cubic Ta3Al2C (P4_132), (001) slab, 3.5 Å slab / MS1 (remark: doubtful: it includes the strain energy of another functional's geometry) / surface energy 2.9 J/m2
tetragonal U2Pt2In (P4/mbm), (100) slab, 7.7 Å slab / DFT-r2SCAN (remark: not the ground state; doubtful: it includes the strain energy of another functional's geometry) / surface energy 1.6 J/m2